Simulation summary

[PBEsol on HSE06 geometries] HfO₂/SiO₂ bilayer on (001) silicon, Si dangling bond (backed by two Si and one O) with P in place of the Si (charge 0; 0.5 Å into the Si from the Si/SiO2 interface at the channel's upper face; nearest its centre are P at 0.0 Å, O at 1.7 Å and Si at 2.3 Å) in a stack (remark: atoms' shifts narrowly missed their lab check; one small model of the interface): defect-induced initial-state ΔE_B(O 1s) for one atom at a distance of 1.7 Å from the defect center = 0.34 eV, defect-induced initial-state Si 2p binding-energy shift averaged over 2 atoms 2.3 Å from the defect center = 0.32 eV, defect-induced initial-state ΔE_B(O 1s) for one atom at a distance of 3.1 Å from the defect center = -0.05 eV, defect-induced initial-state ΔE_B(Si 2p) for one atom at a distance of 3.2 Å from the defect center = 0.07 eV, defect-induced initial-state ΔE_B(O 1s) for one atom at a distance of 3.3 Å from the defect center = -0.04 eV, defect-induced initial-state ΔE_B(Si 2p) for one atom at a distance of 3.6 Å from the defect center = -0.05 eV